DFT results

HSE06+D3 predicts that GeCl3 (space group R-3) has a volume of 33.0 Å³/atom.